DFT results

When the reaction [Ti(OH)₄(H₂O)₂] + CH₃O₃S⁻ + H⁺ ⇌ [Ti(CH₃O₃S)(OH)₃(H₂O)₂] + H₂O in aqueous solution (ligand, in any protonation state: methanesulfonate) is calculated with r2SCAN-D4/SMD//B3LYP-D4 with 12 explicit outer waters (remark: not checked against measurements, and ωB97M-V/SMD's mean absolute error on binding constants is 1.8 log units), the base-10 logarithm of the equilibrium constant at 25 °C is 5.0.
We ran ωB97M-V/SMD//B3LYP-D4 with no outer waters on the formation of [TeO(HO₂)(OH)₄]⁻ and H₂O from [TeO(OH)₅]⁻ and H₂O₂ in aqueous media (ligand, in any protonation state: peroxide) (remark: not checked against measurements, and ωB97M-V/SMD's mean absolute error on binding constants is 8.1 log units) and found that its base-10 logarithm of the equilibrium constant at 25 °C is -0.6 and its standard Gibbs free energy of reaction at 25 °C is 3.4 kJ mol⁻¹.